Computed values

[r2SCAN] LaCeTiO5 (space group P21/m), helium interstitial (He_i): binding energy for single-He insertion = -0.55 eV, relaxation volume of one He interstitial = 4.1 Å³, He-induced change in net cell magnetic moment (one atom added) = 0.00 μB